* rutile PbO₂, electron carriers: HSE06 + SOC Seebeck coefficient (1e+18 cm⁻³ doping, 600 K) -38 μV K⁻¹, Seebeck coefficient (1e+19 cm⁻³ doping, 600 K) -62 μV K⁻¹, Seebeck coefficient (1e+20 cm⁻³ doping, 600 K) -43 μV K⁻¹
* CuGeON in Pmc21, holes: r2SCAN + SOC (remark: The undoped crystal's own electrons and holes change the coefficient by 10 μV/K or more up to 10¹⁸ per cm³ at 900 K, and the second set's often at heavier doping and lower temperature too. Those values hang on the gap, and on giving electrons and holes the same relaxation time. r2SCAN usually makes a gap too narrow. HSE06 gives these bands a gap of 2.30 eV) Seebeck coefficient (1e+18 cm⁻³ doping, 600 K) 654 μV K⁻¹, Seebeck coefficient (1e+19 cm⁻³ doping, 600 K) 456 μV K⁻¹, Seebeck coefficient (1e+20 cm⁻³ doping, 600 K) 259 μV K⁻¹, Seebeck coefficient (1e+21 cm⁻³ doping, 600 K) 85 μV K⁻¹